Within a mean-field microkinetic model on RPBE//rev-vdW-DF2 (worse than guessing on published processes), thermal ALD of CoSi on Co/Si-terminated CoSi(100) from Co(acac)3, then SiCl4, then H2 (doses: 10 Pa for 2 s then 100 Pa for 10 s then 100 Pa for 10 s, with 5 s purges, acac: acetylacetonate) (remark: this model missed its lab check; the model has no sink for the precursor's carbon, so any that stays limits growth; some by-products' volatility is assumed; no growth of CoSi; that may be false, as this functional puts deposition too far uphill) is found to have a net Co growth per cycle (100 °C) of 0.00 atoms/nm², a net Si growth per cycle (100 °C) of 0.00 atoms/nm², a net Co growth per cycle (200 °C) of 0.00 atoms/nm², a net Si growth per cycle (200 °C) of 0.00 atoms/nm², a net Co growth per cycle (300 °C) of 0.00 atoms/nm² and a net Si growth per cycle (300 °C) of 0.00 atoms/nm².
Within a mean-field microkinetic model on optB88-vdW//rev-vdW-DF2 (worse than guessing on published processes), thermal ALD of CoSi2 on Si-terminated CoSi2(111) from Co(EtCp)2, then SiCl4, then H2 (doses: 10 Pa for 2 s then 100 Pa for 10 s then 100 Pa for 10 s, with 5 s purges) (remark: this model missed its lab check; growth from the precursor alone may be false; the model has no sink for the precursor's carbon, so any that stays limits growth; no growth of CoSi2; that may be false, as this functional puts deposition too far uphill) is found to have a net Co growth per cycle (100 °C) of 0.00 atoms/nm² and a net Si growth per cycle (100 °C) of 0.00 atoms/nm².